Simulation summary

1. In$_3$Al$_2$P$_2$As$_3$ [R3m], +0.5% biaxial strain in the (0001) plane: r2SCAN wavenumber of the lowest-lying optical phonon at the Brillouin zone centre (negative if imaginary) 37.53 cm⁻¹